DFT results

kieserite-type H<sub>2</sub>NiSeO<sub>5</sub> / PBE / mean distance from the Ni site to its 6 nearest neighbours 2.083 Å